Simulation summary

* non-crystalline In–Ga–Zn oxide with [In]:[Ga]:[Zn] = 1:1:4, O atom (bonded to 1 Ga and 3 Zn; 3.17 Å from the defect) at interstitial H (charge -1; as H on metal; nearest metals Zn at 1.7 Å, In at 2.0 Å, Zn at 2.4 Å, Zn at 3.1 Å and Ga at 3.3 Å): r2SCAN (remark: not checked against measurements; a learned potential made the glass; usually not the lowest form at this charge; without the cell's charged background, about 0.2 eV higher per unit of positive charge; with the core hole its sign may differ) initial-state O 1s binding-energy shift (relative to its element's mean in the defect-free film) 0.93 eV, initial-state O 1s binding-energy shift (relative to the same atom without the defect) 0.09 eV
* amorphous form of InGaZnO4, O atom (bonded to 2 Ga and 1 Zn; 3.32 Å from the defect) at an O vacancy (charge +2; the missing O was bonded to 1 Ga and 2 Zn; nearest metals Zn at 2.3 Å, Zn at 3.0 Å, Ga at 3.4 Å, Zn at 3.5 Å and Ga at 3.6 Å): r2SCAN (remark: not checked against measurements; a learned potential made the glass; includes a lasting rearrangement of the glass; without the cell's charged background, about 0.2 eV higher per unit of positive charge; with the core hole its sign may differ) initial-state O 1s binding-energy shift (relative to its element's mean in the defect-free film) 0.00 eV, initial-state O 1s binding-energy shift (relative to the same atom without the defect) -0.09 eV
* non-crystalline In–Ga–Zn oxide with [In]:[Ga]:[Zn] = 2:1:1, O atom (bonded to 1 In, 1 Ga and 2 Zn; 2.96 Å from the defect) at interstitial H (charge -1; as H on metal; nearest metals Zn at 1.7 Å, Zn at 1.7 Å, In at 2.5 Å, Ga at 3.0 Å and Zn at 3.2 Å): r2SCAN (remark: not checked against measurements; a learned potential made the glass; usually not the lowest form at this charge; without the cell's charged background, about 0.2 eV higher per unit of positive charge; with the core hole its sign may differ) initial-state O 1s binding-energy shift (relative to its element's mean in the defect-free film) -0.07 eV, initial-state O 1s binding-energy shift (relative to the same atom without the defect) 0.02 eV
* non-crystalline In–Ga–Zn oxide with [In]:[Ga]:[Zn] = 3:1:2, O atom (bonded to 2 Ga and 1 Zn; 3.19 Å from the defect) at an O vacancy (charge 0; the missing O was bonded to 2 In and 2 Zn; nearest metals Zn at 1.7 Å, In at 2.0 Å, Zn at 2.3 Å, In at 2.5 Å and In at 3.2 Å): r2SCAN (remark: not checked against measurements; a learned potential made the glass; it may ionize in a larger cell; with the core hole its sign may differ) initial-state O 1s binding-energy shift (relative to its element's mean in the defect-free film) 0.08 eV, initial-state O 1s binding-energy shift (relative to the same atom without the defect) -0.04 eV